DFT results

[r²SCAN] orthorhombic AuCa₂Ni₂ (#71): average Bader charge of Ca = 1.33 e, average Bader charge of Ni = -0.69 e, average Bader charge of Au = -1.27 e
[r2SCAN+U] tetragonal cerium(III) vanadate (#141): average Bader charge of Ce = 2.27 e, average Bader charge of V = 2.27 e, average Bader charge of O = -1.13 e
[r2SCAN+U] CaNiOs2O8 (Cmmm): average Bader charge of Ca = 1.61 e, average Bader charge of Ni = 1.42 e, average Bader charge of Os = 2.52 e, average Bader charge of O = -1.01 e
[r2SCAN+rVV10] rhombohedral BaSb₂Sn₂ (#166): average Bader charge of Ba = 1.23 e, average Bader charge of Sn = 0.35 e, average Bader charge of Sb = -0.97 e